Simulation summary

Mg7Mn5O12 [P3m1] was studied in r2SCAN+U, where its CBM effective mass equals 0.55 m_e.
Within r2SCAN, Cu2 Ni1 O2 [C2/c] is found to have a CBM effective mass of 1.50 m_e.